Formula	Symmetry	Case	Theory	Remark	Result
Bi segregated at the Σ5 (210)[001] symmetric tilt grain boundary in bcc Mo	-	1 solute atom per 0.89 nm²	r2SCAN meta-GGA	only its sign was checked against measurements	Rice-Wang change in work of separation per solute atom, solute at its most stable site on either fracture surface (negative if embrittling) -3.45 eV; areal change in separation energy caused by the solute, for the most favorable site on either fracture surface -0.62 J m-2
ruthenium (Ru)	No. 194	defect pair of titanium and off-center fluorine, each replacing one ruthenium atom,, supercell of 96 sites, pair distance 1.98 Å, ideal sites 2.65 Å apart, 2 shared host neighbours, F with 2 neighbouring Ru	r2SCAN meta-GGA	-	relaxation volume change ΔV_rel on pairing 0.0 Å^3; maximum host-atom displacement 0.08 Å; Bader charge on Ti 1.49 e; minimum Ti-Ru distance 2.64 Å; displacement of Ti from the ideal lattice site 0.07 Å; Bader charge on F -0.71 e
a-GaZnO (Ga:Zn = 1:1)	-	O atom (bonded to 2 Ga and 1 Zn; 3.06 Å from the defect) at an O vacancy (charge +2; the missing O was bonded to 2 Ga and 1 Zn; nearest metals Ga at 2.0 Å, Ga at 2.1 Å, Zn at 2.5 Å, Ga at 3.3 Å and Ga at 3.4 Å)	LAK on r²SCAN geometries	such values missed their lab check; a learned potential made the glass	NQCC C_Q for ¹⁷O 5.46 MHz
bare wurtzite ZnO(10-10)	-	ordered monolayer of the carboxylic acid C8H8O2 (R-COOH → RCOO* + H*, R = benzyl, H* on a surface anion), areal density 3.98 nm⁻², 2-molecule supercell	optB88-vdW on rev-vdW-DF2 geometries	this kind of calculation missed its lab check; such changes were mostly too negative	work function change upon coating (vacuum level shift, no band bending) -0.43 eV
bare (110)-oriented tantalum surface	-	ordered monolayer of the sulfonic acid C18H38O3S (R-SO3H → RSO3* + ½ H2, R = octadecyl), areal density 3.72 nm⁻², 2-molecule supercell	r²SCAN+rVV10 on rev-vdW-DF2 geometries	not checked against measurements	average reaction energy per adsorbate (uncoated surface and gas as reference, negative = favourable) -4.21 eV; WF of the uncoated surface 5.00 eV
amorphous InGaZnO4 with 6.9 OH per nm²	-	band of the Si-O stretch of O bonded to Ga and Si (mixed with the Ga-O stretch of O bonded to Ga and Si; one mode per cell) at the reacting site before the step O-H* + O-SiMe2(NMe2)* → (O)2SiMe2* + HNMe2 (earlier: SiMe2(NMe2)2 binds at O-H and loses NMe2 as HNMe2), 1.2 nm² cell	r²SCAN+rVV10	one small patch, and a learned potential made the glass	average length of the stretching bonds 1.624 Å; Cartesian spring constant between the bonded atoms along the internuclear axis 26.6 eV/Å²; contribution of the assigned motion to the band 64 %
a-InGaZnO (In:Ga:Zn = 5:1:6)	-	O atom (bonded to 3 In and 1 Zn at 2.19 to 2.27 Å), undefected host, quenched structure no. 7	r2SCAN meta-GGA	such values missed their lab check; a learned potential made the glass	NQCC C_Q for ¹⁷O 2.96 MHz; EFG asymmetry parameter η 0.33
indium phosphide (InP)	No. 216	Ga_P at the P core of the 30° Shockley partial dislocation, Burgers vector 1/6⟨112⟩, line along ⟨110⟩, glide plane (111), core structure: glide set, with its core atoms paired along the line, one defect per 16.7 Å of line	HSE06 on r²SCAN geometries	the same calculation in r2SCAN missed its lab check in Si	binding energy to the dislocation in charge state 0 (positive = attractive) 1.41 eV; binding energy to the dislocation in charge state -1 (positive = attractive) 1.31 eV; binding energy to the dislocation in charge state -2 (positive = attractive) 1.25 eV
carbon on oxygen's site with extra hydrogen near the interface of amorphous SiO2 on amorphous InGaZnO4, model 2	-	1.9 angstroms inside the InGaZnO4 (amorphous) from interface 1	r2SCAN meta-GGA	one site in one model; one charge is only metastable; the glass itself may hold the carrier; the passivant doesn't stay bonded at the defect; includes a wider rearrangement of the stack; an unsure charge correction; its depth differs with its charge; the same calculation in HSE06 missed its lab check	+7/+5 trap level above the valence band edge of amorphous InGaZnO4 2.32 eV; +7/-1 trap level above the valence band edge of amorphous InGaZnO4 1.92 eV
vacuum-separated ZrO2 (001) slab containing 6 cation planes and constructed from the antipolar orthorhombic structure (space group Pbca)	-	10.1 × 5.3 × 5.1 Å cell setting, adsorbate-free, 2 Zr-site Y dopant(s) and 1 vacant O site(s) per 53 Å² cell, dopants at mid-thickness	r²SCAN+rVV10	not checked against measurements; the doped film is only metastable	layer-resolved mean bond-vector change on doping, cation layer 1 from either surface, face-averaged 0.23 Å; layer-resolved mean bond-vector change on doping, cation layer 2 from either surface, face-averaged 0.20 Å; layer-resolved mean bond-vector change on doping, cation layer 3 from either surface, face-averaged 0.28 Å
adsorption system of H2O2 on hydroxylated HfO2(001) (monoclinic phase), 7.6 bridging OH nm^-2	-	adsorbed without dissociation, 0.95/nm²	rev-vdW-DF2//r²SCAN+rVV10	not checked against measurements	adsorption energy (negative if bound) -1.11 eV
SiO2/4H-SiC structure with polar interfaces	-	C atom (bonded to 1 H at 1.09 Å and 3 Si at 1.86 to 1.87 Å; bonded to the added H; 3.9 Å into the 4H-SiC from the interface at the Si face (0001) of 4H-SiC) at a Si vacancy with added 2 H (charge 0; 3.0 Å into the 4H-SiC from the interface at the Si face (0001) of 4H-SiC) in a stack	HSE06 ΔSCF	atoms' shifts narrowly missed their lab check; one small model of the interface	XPS binding-energy shift of C 1s from the same atom's defect-free value 0.01 eV
zinc-blende SiGe	F-43m	C on Si's site next to a vacancy of Ge, an ordered alloy, net spin 1 μB at charge -1 and 0 μB at charge -2	DD-r²SCAN	the same atoms are lower as another defect	(-/2-) CTL above the VBM 0.88 eV; (-/2-) CTL below the CBM 0.22 eV
an adatom of Ni on free-standing monolayer MoS2 (2H) under 4% biaxial tension	-	-	HSE06 hybrid DFT	such sites, shapes and spins missed their lab check	vertical height of Ni above the outermost atomic layer of the monolayer, charge state 0 0.94 Å; Ni Bader charge, charge state 0 0.33 e
pristine (010) facet of β-phase Ga2O3	-	surface Ga atom (bonded to H and 3 O; 0.2 Å below the adsorbate-free surface's top heavy atom) beside reacted B2H6 (split into B2H5 (on O) and H (on Ga)), areal coverage of 0.73 per square nanometer	PBEsol ΔSCF on r²SCAN+rVV10 geometries	its lab check passed, but had no case like this; the surface is metastable, as it has a lower form; other products may be lower	ΔBE(Ga 2p3/2) vs. the substrate peak -0.34 eV
4H-silicon carbide	-	sodium-on-carbon substitution, 4H polytype, C(h) site, +2 charge state, 1 unpaired electron, off-site Na akin to an interstitial adjacent to a vacancy, 1×10^20 cm⁻³ defects, no phonon–carrier scattering	r²SCAN + T-matrix and Boltzmann transport	this method missed its lab check on dopants that give free carriers; leaves out scattering by the defect's spin or reorientation	mean phonon-defect scattering rate τ⁻¹ at 2 THz from the mass perturbation VM alone 0.011 ns⁻¹; mean phonon-defect scattering rate τ⁻¹ at 3 THz from the mass perturbation VM alone 0.057 ns⁻¹; mean phonon-defect scattering rate τ⁻¹ at 4 THz from the mass perturbation VM alone 0.19 ns⁻¹; mean phonon-defect scattering rate τ⁻¹ at 6 THz from the mass perturbation VM alone 1.2 ns⁻¹; mean phonon-defect scattering rate τ⁻¹ at 8 THz from the mass perturbation VM alone 7.1 ns⁻¹; mean phonon-defect scattering rate τ⁻¹ at 12 THz from the mass perturbation VM alone 6.0 ns⁻¹
zincblende gallium phosphide	No. 216	platinum-on-gallium substitution, q = -3	r2SCAN meta-GGA	-	average partial charge from Bader analysis of 4 phosphorus atoms 2.3 Å away from the defect center -0.55 e; average partial charge from Bader analysis of 11 gallium atoms 3.8 Å away from the defect center 0.77 e
amorphous In-Ga oxide (In:Ga = 1:5)	-	O atom (bonded to 1 In and 2 Ga; 2.63 Å from the defect) at interstitial H (charge +1; as a hydroxyl; nearest metals Ga at 2.3 Å, Ga at 2.5 Å, Ga at 2.5 Å, Ga at 2.7 Å and Ga at 3.2 Å)	r2SCAN meta-GGA	not checked against measurements; a learned potential made the glass; without the cell's charged background, about 0.2 eV higher per unit of positive charge; with the core hole its sign may differ	initial-state O 1s binding energy relative to the average for oxygen in the defect-free film -0.10 eV; initial-state chemical shift of the O 1s XPS binding energy from the same atom's defect-free value -0.07 eV
reaction OH* → H* + O* on Al/Rh-terminated RhAl(110) precovered with 5.9 Al(CH3) per nm²	-	slab cell with a surface area of 1.01 nm²	r²SCAN+rVV10//rev-vdW-DF2	not checked against measurements; the surface itself rearranges; an adsorbed state may be short-lived	reaction energy for separately adsorbed reactants and products 1.18 eV
wurtzite aluminum nitride	-	strontium-on-aluminum substitution, spin state with total moment 3 μB for defect charge +2 and 2 μB for defect charge +1, metastable form of the defect at charge +1	HSE06 hybrid DFT	the spin is unsure	configuration coordinate displacement ΔQ for the +2/+1 transition 1.91 amu^½ Å; largest atom displacement on changing charge state, +2/+1 0.16 Å
α-cristobalite SiO2(101) surface with a single-silanol density of 4.9 nm⁻²	-	reaction O-Ni(EtCp)* + H2O → O-Ni(OH)* + EtCpH (co-reactant's ligand exchange; following O-H* + Ni(EtCp)2 → O-Ni(EtCp)* + EtCpH; the grafted Ni is bonded to one O and one OH of the surface), in-plane supercell area 1.63 nm²	rev-vdW-DF2//r²SCAN+rVV10	not checked against measurements	energy of adsorption before reaction, with negative values for bound states -0.75 eV; ΔE_rxn from the separated reactants to the separated products 1.03 eV; ΔE_rxn from the separated reactants to the adsorbed products, prior to desorption 0.29 eV; E_des of the gaseous product 0.74 eV
surface obtained by adding 3.1 HBr units per nm² to clean Ge(100) with p(2×2) dimer buckling	-	recoil ejection of Br from the surface, Br knocked outward at 0° to the surface normal, no atom higher, 1 Br-Ge bond to the substrate, 1.28 nm² supercell at 0 K	r2SCAN meta-GGA	this method missed its lab check on differences between elements' cohesive energies	neutral Br removal energy at frozen geometry 3.28 eV
titanium monosilicide (TiSi)	No. 62	lanthanum impurity atoms dissolved, chemical potentials bounded by the elemental phases or spontaneous vacancy formation, competing compounds not considered	PBEsol on r²SCAN geometries	the same calculation in r2SCAN missed its lab check; this route is in doubt	activation energy for Si-vacancy-mediated diffusion at equilibrium under Ti-rich conditions, referenced to the most stable site 2.25 eV; equilibrium Ea for Si-vacancy-assisted diffusion from the ground-state site, Si-rich 7.38 eV
S/InAs(110) (single adatom, bare surface)	-	-	transition-state theory on PBEsol with r²SCAN+rVV10's prefactor	the same calculation in r2SCAN+rVV10 missed its lab check on barriers	Γ_hop per path in the easiest direction at 25 °C 1.5 s⁻¹; Γ_hop per path in the easiest direction at 100 °C 530 s⁻¹; Γ_hop per path in the easiest direction at 250 °C 440000 s⁻¹; Γ_hop per path in the easiest direction at 400 °C 1.9e+07 s⁻¹